DFT results

formula	symmetry	case	theory	result
Tl₂WF₆	P2₁/c, monoclinic	-	r2SCAN+U	electric field gradient Vzz at Tl -5.95 ×10²¹ V/m²; asymmetry parameter of the electric field gradient at Tl 0.54; electric field gradient Vzz at W -21.6 ×10²¹ V/m²; asymmetry parameter of the electric field gradient at W 0.10
Ni₈SnAs₂	P-1, triclinic	Sn-119 Moessbauer spectrometry	r²SCAN	isomer shift (IS) at the Sn site relative to CaSnO₃ or SnO₂ 1.40 mm/s; electric quadrupole splitting at the tin nucleus -1.51 mm/s; electric field gradient Vzz at Sn 18.1 ×10²¹ V/m²; asymmetry parameter of the electric field gradient at Sn 0.19
Ba₃SrTa₂O₉	P6₃/mmc, hexagonal	-	r²SCAN	theoretical hydrostatic deformation potential of the lowest direct gap (dE/d ln V) 0.17 eV; bulk modulus 90.9 GPa
Cs₃La₂BiSe₆	C2/m, monoclinic	-	HSE	theoretical minimum vertical gap between the valence and conduction bands 3.33 eV; theoretical energy gap including spin-orbit interaction 2.66 eV; theoretical min. direct gap (incl. SOC) 2.69 eV
Pd2TeSe2	P21/m	-	r²SCAN	real dielectric function ε1(633 nm) -5.9; imaginary dielectric function ε2(633 nm) 17
ZrFeSi2	Cmce	-	r²SCAN	NN Fe–Si separation 2.33 Å; closest Si–Si contact distance 2.35 Å; NN Zr–Si separation 2.72 Å
LaSc₃Al₈	R3m, rhombohedral	-	r²SCAN	real dielectric function ε1(633 nm) -3.5; imaginary dielectric function ε2(633 nm) 32
K₄Cu₃Br₁₀	I4/mmm, tetragonal	-	r2SCAN+U+rVV10	theoretical bandgap 0.0 eV